{"formula": "Co2Ni4Pt3", "sg": "C2/m", "xc": "DFT-PBEsol", "ΔE_mix vs. P-3m1 Ni2Pt and P-3m1 Co2Pt [meV atom⁻¹]": -11.86, "polycrystalline Poisson's ratio ν (Hill average)": 0.293, "polycrystalline longitudinal elastic wave velocity v_l [km/s]": 5.357, "isotropic aggregate V_S [km/s]": 2.897, "elastic-constant Debye temperature T_D [K]": 417.0}